Calculated properties

| compound | space group | functional | remark | result |
|---|---|---|---|---|
| BaCaPtGa | R3m | PBEsol | doubtful | ⟨v_F⟩ 3.204 10⁵ m/s |
| CsBiF4 | P4/mmm | LDA | doubtful | harmonic average of the effective mass of holes over crystal directions 3.836 m0 |
| Sn3O4 | P21/c | HSE06 | - | calculated minimum direct band gap 2.760 eV |
| Ga4PAs2Sb | P-42m | LDA | - | B_0 74 GPa |
| Pb2AlTaO6 | Fm-3m | SevenNet-0 (machine-learned potential) | - | atomic volume 12.4 Å^3/atom |
| Ba2FeO2F2 | I4/mmm | HSE03 | doubtful | calculated VBM–CBM gap 1.71 eV |
| AuNiO2 | R-3m | SevenNet-l3i5 (machine-learned potential) | - | highest Γ-point phonon frequency of the simulation cell 520.6 1/cm |
| SbBPAs | Pmm2 | PET-OMat-S (machine-learned potential) | without LO-TO splitting | highest Γ-point phonon frequency 789 1/cm |